Computed values

CeSeF (P4/nmm) / TM / magnetic moment: 0.3 μB per atom
α″-Fe8N, (1 0 1)-oriented surface, slab thickness = 8.3 Å / HISS / magnetic moment: 2.6 μB per atom
VIrGa (P-62m), (10-10) surface, 6.2 Å film / r2SCAN+rVV10 / magnetic moment: 0.6 μB per atom
La2FeCoO6 (R-3), (11-20) surface, 10.9 Å film / AM05 / magnetic moment: 0.6 μB per atom